First-principles data

We ran r2SCAN+rVV10 with HSE06 band edges on a MgMoN2(10-10)/AgInS2(103) junction and found that its valence offset (film less substrate) is 1.48 eV and its conduction offset (film less substrate) is 1.31 eV.